monoclinic Ga2O3, carbon replacing oxygen complexed with tin replacing gallium (CO–SnGa), charge 0, spin 1/2, on the Ga site with 6 O at a mean 2.00 Å and the O site with 3 Ga at a mean 1.87 Å, about Cs symmetry, nucleus: O with 3 Ga at 1.86 to 1.95 Å, 2.99 Å from the atom with the most spin, mean of 2 alike; DD-PBE0 on HSE06 geometries (remark: this charge is never the stable one); ¹⁷O Fermi contact term -6.24 MHz; ¹⁷O anisotropic hfi parameter (A∥ − a)/2 -2.39 MHz; eQV_zz/h at the ¹⁷O nucleus 4.97 MHz; net unpaired spin inside the atomic Voronoi polyhedron 0.013 electrons
added Hf atom in a-Hf41Si11N48, optimized from starting points in the largest free-volume pockets, avg. over sites; DFT (r2SCAN) (remark: not checked against measurements; a learned potential made the glass); dissolution energy relative to bulk Hf 0.21 eV
Ge(100)-(2×1), with one H on each dimer atom, C atom (in C9H17N2Zr; bonded to 3 H and N; one of 4 alike) of the adsorbed product of the step Ge-H* + ZrCp(NMe2)3 → Ge-Zr(C5H5)(NMe2)2* + HNMe2, coverage 0.78 per nm²; r2SCAN on r2SCAN+rVV10 geometries (remark: the product may have lower forms); atoms-in-molecules (AIM) charge on C in the ground state 0.31 e; q_Bader(C) with the core hole (hole charge included) -0.75 e; increase in the adsorbate's Bader electron population with the core hole (an overestimate of the charge transfer) 0.15; peak-to-peak variation of the initial-state carbon 1s shift among like atoms 0.39 eV
reaction IrCp(CO)2* → Ir(cyclo[CCHCHCHCH])(CO)2* + H* on Ir(111) precovered with 5.6 CO per nm², periodic surface cell of 1.61 square nanometres; harmonic transition-state theory on optB88-vdW//rev-vdW-DF2 (remark: the same calculation in rev-vdW-DF2 missed its lab check on clean surfaces' barriers; may be too fast, as any rise to the separated fragments isn't counted); log10 of the reactive sticking probability at 300 °C, assuming no blocking by the layer 0.0
amorphous GaZnO_x (Ga/Zn = 5/1), O atom (neighbours Ga at 1.87 Å (which has 5 O), Ga at 1.95 Å (6 O), Ga at 1.98 Å (5 O), Ga at 2.34 Å (4 O); 3.74 Å from the defect) at an O vacancy (charge 0; the missing O was bonded to 3 Ga; nearest metals Ga at 1.5 Å, Ga at 1.6 Å, Ga at 2.2 Å, Ga at 3.1 Å and Zn at 3.5 Å); LAK with a full core hole on r2SCAN geometries (remark: such values missed their lab check; a learned potential made the glass); oxygen K-edge absorption threshold shift ΔE relative to the same atom in the absence of the defect -0.50 eV; defect-induced shift of the same atom's O K-edge absorption centroid -0.29 eV
(201) surface of Pbca Hf0.5Zr0.5O2, long axis a, with water at a chemical potential of -1.5 eV from a free molecule's energy at 0 K, lowest termination found; r2SCAN+rVV10 (remark: not checked against measurements); H2O surface density 4.0 H2O per nm²
B1 MgO, lithium replacing magnesium complexed with nitrogen replacing oxygen (LiMg–NO), charge +3, spin 1/2, about Cs symmetry, nucleus: N with 2 O at 1.36 Å, 1 Li at 1.86 Å and 3 Mg at 2.34 to 2.46 Å, part of the defect and with the most spin; r2SCAN on HSE06 geometries (remark: in a test radical the isotropic part was over 25% off the all-electron value); ¹⁴N isotropic hyperfine coupling constant 50.6 MHz; dipolar hyperfine coupling T of ¹⁴N (A∥ = A_iso + 2T) 38.0 MHz
Ta diffusion along the bcc Mo Σ5[001](210) STGB; DFT (r2SCAN) (remark: this method missed its lab check; may depend on the cell's width); E(Ta_Mo + V_Mo pair) − E(most stable Ta state there) 0.56 eV
CoSi2 in Fm-3m, random substitution of silicon by cobalt, 5.8 per 100 lattice sites, i.e. 9% of the Si sublattice, ferromagnetic initialization; LDA on PBEsol geometries; DOS at EF 0.48 states/(eV atom)
a-CaMgSi2O6, reaction Mg-O + NH3 → Mg-NH2 + H-O of one molecule with one Mg-O bond, at one 2.1 Å bond picked for a low transition state, with the attacked Mg bonded to 5 O, and the leaving O to 1 Si, 2 Mg and 1 Ca at angles of 94°, 96° and 163° to the bond; r2SCAN+rVV10 (remark: this method missed its lab check on reaction energies; a learned potential made the glass; other bonds change too; the search is unsure in glasses with a metal); Gibbs free energy of reaction at 25 °C with each gas at 1 bar 0.91 eV; Gibbs free energy of reaction at 400 °C with each gas at 1 bar 1.54 eV; Gibbs free energy of reaction at 900 °C with each gas at 1 bar 2.34 eV
bixbyite O3Y2, aluminum replacing yttrium complexed with nitrogen replacing oxygen (AlY–NO), charge +2, spin 1/2, on the Y site with 6 O at a mean 2.28 Å, about C1 symmetry, nucleus: Al with 3 O at 1.78 to 1.81 Å and 1 N at 1.92 Å, part of the defect, 1.92 Å from the atom with the most spin; PBEsol on HSE06 geometries (remark: the sign means little, as η is near 1); ²⁷Al quadrupolar coupling constant -5.84 MHz
adsorbed palladium cluster of 6 atoms on single-layer MoTe2, energetically best mounded or standing shape; r2SCAN+rVV10; minimum Pd–Pd distance within the cluster 2.58 angstrom; shortest distance to a surface Te atom 2.53 angstrom; sum of the Bader charges of the cluster atoms -0.90 e; sum of the Hirshfeld spin moments of the cluster atoms 0.0 Bohr magnetons; adhesion energy from a single-point free-cluster reference at the supported geometry (positive if bound) 7.56 eV
gallium vacancy near the heterointerface of pseudomorphic Al0.25Ga0.75N grown on GaN(0001), in Al0.25Ga0.75N, 3.5 Å from interface 2 (GaN (000-1), N face, against Al0.25Ga0.75N), 4 N neighbours; HISS (remark: one site in one model; a metastable level in HSE06; a broken-symmetry spin state; the same calculation in HSE06 missed its lab check); +1/0 CTL relative to the GaN VBM 1.35 eV
diamond cubic Si in Fd-3m, Ga on Si's site next to Se on Si's site, charge 0, spin 1/2, about C3v symmetry, nucleus: Se with 3 Si at 2.49 Å and 1 Ga at 2.63 Å, part of the defect, 2.49 Å from the atom with the most spin; r2SCAN on HSE06 geometries (remark: probably depends on the cell's size); net unpaired spin inside the atomic Voronoi polyhedron 0.029 electrons
diamond (C), substitutional aluminum dopant complexed with a substitutional magnesium dopant (AlC–MgC), most favourable atomic arrangement for each defect charge; hybrid DFT (HSE06); ε(+1/0) − E_VBM at ΔV/V = -1.5% (hydrostatic) 0.808 eV; ε(+1/0) − E_VBM at ΔV/V = +1.5% (hydrostatic) 0.848 eV; defect level (+1/0) above Ev with -2% biaxial strain in the (001) plane, in the energetically preferred orientation 0.559 eV; defect level (+1/0) above Ev with +2% biaxial strain in the (001) plane, in the energetically preferred orientation 0.567 eV; defect level E(+1/0) − Ev in the most stable orientation, uniaxially stressed along [110] to -1% strain 0.691 eV; defect level E(+1/0) − Ev in the most stable orientation, uniaxially stressed along [110] to +1% strain 0.673 eV
Rh(111) surface carrying 24.1 adsorbed oxygen atoms per nm², with no termination before adsorption, removal of one surface atom as Rh(g), in-plane supercell area: 0.75 nm2; rev-vdW-DF2//r2SCAN+rVV10 (remark: not checked against measurements; a rebuilt layer, which a real surface needn't reach; an upper bound; r2SCAN+rVV10's magnetism here may be an artefact); energy cost of removal at the easiest site found, with any ligands abstracted from the surface 6.76 eV
(111) CdF2, ligand transfer F* + SiHCl(CH3)2 → Cl* + SiHF(CH3)2, which hands Cl to a top Cd atom (originally bonded to 7 F), in-plane supercell area: 1.50 nm2; r2SCAN+rVV10; bond distance of the new Cl–Cd bond in the final state 2.67 angstrom
In-Ga-Zn oxide (amorphous, 1:4:1 metal atomic ratio), O atom (bonded to 2 Ga and 1 Zn at 1.88 to 1.97 Å), sample 6, generated by quenching, no defect introduced; LAK on r2SCAN geometries (remark: such values missed their lab check; a learned potential made the glass); ¹⁷O NMR quadrupolar coupling parameter C_Q 2.25 MHz
anatase TiO2(101), bare, reaction Zr(NMe2)4 → Zr(NMe2)3* + NMe2* (dissociative adsorption), computational cell spanning 1.16 nm^2; r2SCAN+rVV10; ZPE(adsorbed pre-reaction complex) − ZPE(separated reactants) 0.03 eV; zero-point correction to the energy of reaction, from isolated reactants to the product 0.03 eV
In-Ga-Zn oxide (amorphous, 2:1:3 metal atomic ratio), O atom (bonded to 3 In and 1 Zn; 3.48 Å from the defect) at interstitial H (charge +1; as a hydroxyl; nearest metals Zn at 2.4 Å, In at 2.5 Å, Zn at 2.7 Å, In at 2.7 Å and Ga at 3.0 Å); DFT (r2SCAN) (remark: such values missed their lab check; a learned potential made the glass; includes a lasting rearrangement of the glass); ¹⁷O NMR quadrupolar coupling parameter C_Q 3.42 MHz; electric-field-gradient (EFG) asymmetry η 0.41
ZnTe (F-43m) with Li on 3.12% of the Zn sites (5.6×10²⁰ cm⁻³), periodic array of neutral dopants, at the undoped r2SCAN+rVV10 lattice, no spin-orbit coupling; LAK on r2SCAN geometries (remark: the same calculation in HSE06 missed its lab check); theoretical Δ(EC − EV) on doping for the host-like band edges 0.015 eV
shorted Hf0.5Zr0.5O2-based FeCAP (Pca21 phase, (111) orientation) with Pt(111) electrodes, 6 cation planes thick, ordered alloy, fcc Pt strained to fit the film, abrupt single-domain model, polarization counted from cubic fluorite, polarized from bottom to top, with one O vacancy just under cation plane 2 from the bottom (by its place in the cubic fluorite), on a site that is fourfold in the bulk, one per 45 Å², neutral cell; LDA on r2SCAN+rVV10 geometries (remark: not checked against measurements; an electrode reconstructed; includes a local reversal of the film's polarization); defect formation energy of the vacancy (chemical potential from O2 at 0 K, no correction applied) 3.86 eV
amorphous GaZnO_x (Ga/Zn = 1/1), Zn atom (bonded to 4 O; 3.67 Å from the defect) at interstitial H (charge -1; as a hydroxyl; nearest metals Ga at 2.5 Å, Zn at 2.6 Å, Zn at 2.7 Å, Ga at 2.7 Å and Ga at 3.6 Å); DFT (r2SCAN) (remark: such values missed their lab check; a learned potential made the glass; metals trap two of the electrons; includes a lasting rearrangement of the glass); electric quadrupole interaction constant C_Q(⁶⁷Zn) -14.1 MHz; electric-field-gradient (EFG) asymmetry η 0.13
NW in Pm-3m, lanthanum replacing tungsten (LaW); RPBE on r2SCAN geometries (remark: not checked against measurements); heat of solution of lanthanum (references: bulk La and bulk W) 3.85 eV